Calculations on P42/nmc tetragonal HfO2:(Ta,N), Ta on 12.5% of cation sites, N on 6.25% of anion sites (stress-free, one quasi-random Hf28Ta4O60N4 cell) with PBEsol (remark: the same calculation in r2SCAN+rVV10 missed its lab check; the tetragonal cell is distorted, and is tetragonal only on average) yield an εr^S (static, mean) of 32.7, a lowest principal static κ at fixed strain of 20.3, a second-largest principal static permittivity at constant strain of 37.0 and a largest eigenvalue of the static dielectric tensor at fixed strain of 40.8.